[RPBE on r2SCAN+rVV10 geometries] short-circuited W(110)/Pca2_1-Hf0.5Zr0.5O2(001)/W(110) heterostructure, 8 cation planes thick, ordered alloy, bcc W strained to fit the film, abrupt single-domain model, polarization counted from cubic fluorite, with 1/2 O added and 1/2 H added for each outermost cation at its top interface (remark: not checked against measurements; such voltages were far off in lab checks, mostly with the wrong sign): built-in bias from the top-minus-bottom electron barrier difference at zero electric displacement = -0.11 V